* LiNO₃ (R-3c): DFT (r2SCAN) net magnetic moment 0.00 μB/atom
* Li₃SbS₄ (Pmn2₁): HSE06+D3 net magnetic moment 0.00 μB/atom
* CaAg₂Zn₉ (I4₁/amd): DFT (r2SCAN) net magnetic moment 0.00 μB/atom
* NbAuAl₂ (P4/mmm): DFT (r2SCAN) net magnetic moment 0.00 μB/atom
* Y₂SiTe (R-3m): r2SCAN+rVV10 net magnetic moment 0.00 μB/atom
* Ni₁₁Ge₂Se₄ (P4mm): r2SCAN+rVV10 (remark: the magnetic order is undecided) net magnetic moment 0.00 μB/atom
* Mg₃Ta₂O₈ (R-3m): DFT (r2SCAN) net magnetic moment 0.00 μB/atom
* MgFe(CO₃)₂ (R-3): r2SCAN+rVV10 net magnetic moment 0.00 μB/atom
* NaPr₂MnTi₂O₉ (P1): r2SCAN+U (remark: 4f moments left out) net magnetic moment 0.00 μB/atom
* CaSi₇P₁₀ (P1): DFT (r2SCAN) net magnetic moment 0.00 μB/atom
* Sc₄NiCuSi₆ (Fmm2): DFT (r2SCAN) net magnetic moment 0.00 μB/atom
* AgAlTe2 (I-42d): hybrid DFT (HSE06) net magnetic moment 0.00 μB/atom